Simulation summary

## Li6SnGe2O9 [Cmc21]
r2SCAN results
density: 3.76 g/cm³
energy above competing phases: 55 meV/atom
cohesive energy: 4.61 eV/atom

## MgHg [Pm3̄m, No. 221], (221) slab
r2SCAN results
work function: 3.94 eV

## LiNiF4 [C2/m]
r2SCAN results
volume: 10.0 Å³ per atom

## W₄TcP₅ [C2, No. 5]
r2SCAN results
formation energy: -0.44 eV per atom

## 1T-ZrS₂
rev-vdW-DF2 results
magnetic moment: 0.00 μB per atom

## Sr₂MnFeO₆ [P4/mmm, No. 123], neutral O vacancy defect
r2SCAN+U results
change of the net moment by a vacancy: -0.27 μB

## YThP₂ [R3̄m, No. 166], (101̄4) slab
PET-MAD (on structures that it relaxed, not DFT) results
barrier to splitting gaseous H2 by a learned potential, which relaxed the structures: 0.82 eV

## SnS, doped with 10^19 cm⁻³ Na, grown at 500 °C with anion share 1 and 10^−2.5 bar of hydrogen, annealed at 275 °C
HSE (33% exact exchange) defect energies in mass action results
remark: hydrogen from H2 or its compound with the anion, whichever gives it the lower chemical potential
log10 of the holes per cm³: 19.25
log10 of the compensating charge per cm³: 14.06
log10 of the solubility per cm³: 19.77
supersaturation: -0.213 eV

## Cu₂HfI₆ [C2, No. 5], interstitial H
the study of a defect (r2SCAN+rVV10, against HSE06's band edges) results
defect's formation energy in mid-gap, under the growth that favours it: 1.63 eV

## EuPd₃ [Pm3̄m, No. 221]
the free ion's multiplets results
free f ion's effective moment at 300 K: 3.1 μB

## TlTmS2 [R-3m]
HSE06 results
remark: 4f levels left out
calculated least direct gap: 3.28 eV

## Mg₃AlP₃ [P2/m, No. 10]
r2SCAN results
calculated band gap: 2.10 eV

## Ba3Ca2Si2N6 [C2/c]
r2SCAN results
density: 4.69 g/cm³
energy above competing phases: -36 meV/atom
cohesive energy: 4.95 eV/atom

## Tl₂Zn₃Se₂S₂ [P4̄m2, No. 115]
r2SCAN+rVV10 results
magnetic moment: 0.00 μB per atom

## Hf₃Mo₂C₄ [R3̄m, No. 166]
r2SCAN results
magnetic moment: 0.00 μB per atom

## K₂Ba₂Ta₃O₁₀ [I4/mmm, No. 139]
r2SCAN results
magnetic moment: 0.00 μB per atom